Calculated properties

Q: What does hybrid DFT (HSE06) give for MgGeAs2 in I-42d, No. 122?
A: The p-type Fermi surface complexity factor calculated with the HSE06 hybrid functional is 0.9, the HSE06 hole effective mass along the lightest direction is 0.21 m_0, the maximum effective mass of holes over all directions with the HSE06 hybrid functional is 0.48 m_0, the smallest HSE06 direct gap between the top two valence bands near the band edge is 0.13 eV, the assured p-type complexity factor at the HSE06 level is 0.9 and the assured hole density-of-states effective mass (HSE06) is 0.31 m_0.

Q: What does hybrid DFT (HSE06) give for BaZnO2 in P3121?
A: The p-type Fermi surface complexity factor calculated with the HSE06 hybrid functional is 1.3, the HSE06 hole effective mass along the lightest direction is 3.92 m_0, the maximum effective mass of holes over all directions with the HSE06 hybrid functional is 4.61 m_0, the smallest HSE06 direct gap between the top two valence bands near the band edge is 0.01 eV, the assured p-type complexity factor at the HSE06 level is 1.3 and the assured hole density-of-states effective mass (HSE06) is 3.78 m_0.